Calculated properties

When a sheet of VSe2 is calculated with optB86b-vdW+U, the valence band maximum below the vacuum level is 5.92 eV. We ran DFT-r2SCAN on the As_O defect in cubic double perovskite Sr2AlTaO6 (1/24 substitution) and found that its substitution energy is 10.01 eV.